Within PBEsol ΔSCF on r2SCAN+rVV10 geometries, a C atom (in a molecule with no bond to the surface; bonded to 2 H, O and C) of intact adsorbed BuOH on α-cristobalite SiO₂(101) surface with 4.9 single silanol groups per nm² (adsorbed at an areal density of 0.61/nm²) (remark: not checked against measurements) is found to have a core-level C 1s binding-energy shift (relative to C bonded to 2 H, O and C in gaseous BuOH) of 0.14 eV. Within PBEsol ΔSCF on r2SCAN+rVV10 geometries, a C atom (bonded to 2 H, C and Ga; one of 3 alike) of intact adsorbed GaEt3 on hydroxylated α-Al₂O₃ (0001) facet with bridge-bonded OH at a surface concentration of 15.3/nm² (adsorbed at an areal density of 0.73/nm²) (remark: not checked against measurements) is found to have a core-level C 1s binding-energy shift (relative to C bonded to 2 H, C and Ga in gaseous GaEt3) of -1.57 eV. Within PBEsol ΔSCF on r2SCAN+rVV10 geometries, a C atom (bonded to 2 C and N) of intact adsorbed aniline on clean (1̄11) face of HfO₂ in the monoclinic phase (adsorbed at an areal density of 0.76/nm²) (remark: not checked against measurements) is found to have a C 1s core-electron binding energy shift (ΔCEBE) relative to C bonded to N and 2 C in an isolated aniline molecule of -0.09 eV. Within RPBE ΔSCF on r2SCAN+rVV10 geometries, a C atom (bonded to H, C and N, and to Ru of the surface; one of 2 alike) of intact adsorbed 1,3-dimethylimidazol-2-ylidene on adsorbate-free Ru(0001) (adsorbed at an areal density of 0.99/nm²) (remark: not checked against measurements) is found to have a core-level C 1s binding-energy shift (relative to C bonded to H, C and N in gaseous IMe, after adding the adsorbate-free surface's work function) of -0.65 eV. A C atom (in CH3S; bonded to 3 H and S) of reacted MeSH (split into CH3S (on Mo) and H (on Mo)) on adsorbate-free Mo(110) (adsorbed at an areal density of 0.89/nm²) was studied in r2SCAN ΔSCF on r2SCAN+rVV10 geometries (remark: not checked against measurements; other products may be lower), where its core-level C 1s binding-energy shift (relative to C bonded to 3 H and S in gaseous MeSH, after adding the adsorbate-free surface's work function) equals -2.06 eV, its initial-state part of the C 1s shift (relative to C bonded to 3 H and S in gaseous MeSH, after adding the adsorbate-free surface's work function) equals 1.01 eV and its final-state (screening) part of the C 1s shift (relative to C bonded to 3 H and S in gaseous MeSH, after adding the adsorbate-free surface's work function) equals -3.07 eV.